Calculations on VPdGe in No. 129 with r²SCAN yield a V/N of 15 Å³/atom.
Calculations on Ti2NbVN4 in No. 47 (-1% equibiaxial strain in (001)) with r²SCAN yield a V/N of 10 Å³/atom.
Calculations on HfTi3Si8 in C222 (+2% biaxial strain in the (001) plane) with GGA-PBEsol yield a V/N of 15 Å³/atom.
With r²SCAN, we obtain for ordered Hf0.5Zr0.5SiO4 in No. 8 a V/N of 12 Å³/atom.